Simulation summary

r2SCAN+rVV10 predicts that the reaction Si-H* + Cu(hfac)(vtms) → Si-Cu(vtms)* + Hhfac (ligand exchange on a hydrogen-ended surface; vtms = vinyltrimethylsilane) on H-saturated Si(100)-2×1 (two H per dimer, one on each Si) (A_cell = 1.18 nm²) (remark: crowded by its periodic images; its k-points omit Γ, so the gap may be too wide) has a calculated band gap of the thin slab at the transition state (surface states included) of 1.38 eV.
r2SCAN+rVV10 predicts that the reaction AsH* → As* + H* (decomposition of an adsorbed fragment; the group's H moves to a surface Ge atom that is bonded to its site) bridging neighbouring atoms of two dimers in one row (Ge and Ge) on Ge/Si(001)-2×1 with its top layer made of Ge and nothing else adsorbed (A_cell = 2.36 nm²) (remark: its k-points omit Γ, so the gap may be too wide) has a calculated thin-slab band gap including surface states before the reaction of 0.72 eV, a calculated band gap of the thin slab at the transition state (surface states included) of 0.53 eV and a calculated E_gap (thin slab, incl. surface states, products adsorbed) of 0.22 eV.